Calculated properties

DFT (r2SCAN) run on orthorhombic MgAg₂ [Cmcm], (311) slab finished: surface energy per unit area = 0.97 J m⁻²
r²SCAN+U run on BaCuO2 [Cmcm] finished: calculated smallest direct band-gap energy E_g,dir = 1.64 eV, calculated energy gap including spin-orbit interaction = 1.60 eV
an independent-particle absorption spectrum (r²SCAN, shifted to HSE06's gap) run on rhombohedral YInSe₂ [R3̄m] finished: zero-frequency birefringence at the independent-particle level = 0.166, polarization anisotropy of the absorption onset = 0.07 eV, index of refraction n(λ → ∞) at the independent-particle level = 2.88, independent-particle electronic dielectric constant = 8.27, calculated absorption onset relative to the band gap = 1.02 eV
DFT (r2SCAN) run on orthorhombic CdGeAsP [I2₁2₁2₁] finished: atomic volume = 23.8 Å3/atom